DFT results

With HSE06, we obtain for tetragonal Pt2CuAl (I4/mmm) an E_form of -0.9 eV per atom.